At the r2SCAN level, tetragonal LaMo₂Ge₂C [P4/mmm] shows an unscreened Drude plasma energy of 3.62 eV, a smallest principal value of unscreened ħω_p of 3.31 eV, a lowest bulk plasmon energy of 16.80 eV, a solar absorptance of an opaque sample of 48 %, a visible light transmission (VLT) through a 10 nm film of 26 % and a hyperbolic spectral bandwidth Δ(ħω) of 0.00 eV.
At the r2SCAN level, Ca4Rh [I41/amd] shows an unscreened Drude plasma energy of 2.80 eV, a smallest principal value of unscreened ħω_p of 2.62 eV, a lowest bulk plasmon energy of 6.22 eV, a localised surface plasmon Q factor (−ε1/ε2) for 633 nm light of 0.82, a solar absorptance of an opaque sample of 37 % and a visible light transmission (VLT) through a 10 nm film of 52 %.
According to r2SCAN, monoclinic Rh₂Zn [C2/m] has an unscreened Drude plasma energy of 4.22 eV, a smallest principal value of unscreened ħω_p of 2.77 eV, a lowest bulk plasmon energy of 22.50 eV, a localised surface plasmon Q factor (−ε1/ε2) for 633 nm light of 0.35, a solar absorptance of an opaque sample of 31 % and a visible light transmission (VLT) through a 10 nm film of 14 %.
At the r2SCAN level, monoclinic Ca₃Ge₂N₂ [P2₁/m] shows an unscreened Drude plasma energy of 2.60 eV, a smallest principal value of unscreened ħω_p of 0.50 eV, a lowest bulk plasmon energy of 1.44 eV, an onset of interband transitions of 0.68 eV, an extent of the optically clear region above the plasmon energy of 0.00 eV and a solar absorptance of an opaque sample of 68 %.